| Crystal | Space group | Theory | Plasma frequency [eV] | Rms Fermi velocity [×10⁵ m/s] | Resistivity times mean free path [×10⁻¹⁶ Ω m²] | Lowest plasma frequency [eV] | Highest plasma frequency [eV] | Resistivity times mean free path along best axis [×10⁻¹⁶ Ω m²] |
|---|---|---|---|---|---|---|---|---|
| CaPt2Al3 | No. 12 | r2SCAN | 3.93 | 5.30 | 18.4 | 2.99 | 4.98 | 12.2 |
| ScRh2Si | Cmcm | r2SCAN | 3.86 | 4.47 | 15.7 | 3.73 | 4.09 | 14.8 |